Al2InN3 (space group No. 9), at the lattice parameters of GaAl2N3 by r²SCAN => lowest optical phonon frequency at Γ (imaginary shown as negative) 116.1 1/cm, mean electronic dielectric constant ε∞ 4.869, isotropically averaged refractive index n(λ → ∞) 2.207
Sn2In7 (space group No. 162), +1.6% biaxial strain parallel to (11-20), zero out-of-plane strain by GGA-PBEsol => lowest optical phonon frequency at Γ (imaginary shown as negative) 29.59 1/cm
ilmenite-type ZnSiO3 (space group No. 148), -1.5% uniaxial deformation along [1-100] by HSE => lowest optical phonon frequency at Γ (imaginary shown as negative) 145.9 1/cm
Sc2PbTiO6 (space group R3), +3.6% biaxial strain in the (0001) plane, other dimensions held by GGA-PBEsol => lowest optical phonon frequency at Γ (imaginary shown as negative) 54.30 1/cm, mean electronic dielectric constant ε∞ 6.137, isotropically averaged refractive index n(λ → ∞) 2.477, signed birefringence (nε − nω) -0.129
Zn2La2PSbO2 (space group No. 99), -1.5% uniaxial deformation along [100] by r²SCAN => lowest optical phonon frequency at Γ (imaginary shown as negative) 58.21 1/cm
Sc2N (space group No. 186) by MACE-MPA-0 (machine-learned potential) => lowest optical phonon frequency at Γ (imaginary shown as negative) 66.21 1/cm
CuAg3Cl4 (space group No. 121) by HSE => lowest optical phonon frequency at Γ (imaginary shown as negative) 28.34 1/cm
CuTaGe (space group No. 194) by HISS => lowest optical phonon frequency at Γ (imaginary shown as negative) 79.45 1/cm